Calculated properties

According to r2SCAN+rVV10, Ga$_2$O$_3$ (gallia) (P$\bar{3}$m1, trigonal) has a density of 6.05 g/cm³, an energy above competing phases of 178 meV/atom and a cohesive energy of 4.89 eV/atom. As measured, Ga2O3 (C2/m) has a cohesive energy of 4.94 eV per atom (heats of formation). As measured, Ga2O3 (α, R-3c) has a density of 6.44 g/cm³ (X-ray density). According to r2SCAN+rVV10, Sr$_2$ThC$_6$ (P$\bar{1}$, triclinic) has a density of 4.91 g/cm³, an energy above competing phases of 46 meV/atom, a cohesive energy of 6.46 eV/atom and a states at Fermi level of 0.23 per eV per atom. According to r2SCAN+rVV10, NaTaTe$_2$ (P2$_1$/m, monoclinic) has a density of 7.65 g/cm³, an energy above competing phases of 45 meV/atom, a cohesive energy of 4.25 eV/atom and a states at Fermi level of 0.22 per eV per atom. At the r2SCAN+rVV10 level, Al$_2$SeS$_2$ (R$\bar{3}$m, rhombohedral) shows a density of 3.37 g/cm³ and a cohesive energy of 4.36 eV/atom. According to r2SCAN+rVV10, Sr$_2$AlH$_4$I$_3$ (P2$_1$, monoclinic) has a density of 3.62 g/cm³, an energy above competing phases of 40 meV/atom and a cohesive energy of 3.14 eV/atom. At the r2SCAN+rVV10 level, 12R-lead diiodide shows a density of 6.01 g/cm³, an energy above competing phases of -732 meV/atom and a cohesive energy of 2.74 eV/atom. Measurements on PbI2 (P-3m1) find a cohesive energy of 1.97 eV per atom. Measurements on PbI2 (hexagonal, P-3m1) find a density of 6160 kg/m³ (298 K). At the r²SCAN level, Cu$_2$TiSn (P6$_3$/mmc, hexagonal) shows a density of 7.83 g/cm³, an energy above competing phases of 68 meV/atom, a cohesive energy of 4.03 eV/atom and a states at Fermi level of 0.31 per eV per atom. According to r²SCAN, USbAs (P4/nmm, tetragonal) has a density of 9.68 g/cm³, an energy above competing phases of 23 meV/atom, a cohesive energy of 4.40 eV/atom and a states at Fermi level of 0.29 per eV per atom. In experiments on it, the density is 9.9 g/cm³ (Cu2Sb type, X-ray density, X-ray diffraction).